Calculated properties

Calculations on MgGaSiN3 in Cc, No. 9 with mTASK (remark: doubtful) yield a hole effective mass (harmonic mean over directions) of 1.260 m_0.
Calculations on hafnium zirconium palladium sulfide (HfZrPdS6) in P1, No. 1 (+2% biaxial strain in the (010) plane) with r²SCAN+D3(BJ) yield a hole effective mass (harmonic mean over directions) of 0.647 m_0, a strain energy E_s of 7.651 meV/atom and a mean in-plane stress σ_∥ (positive = tensile) of 2.784 GPa.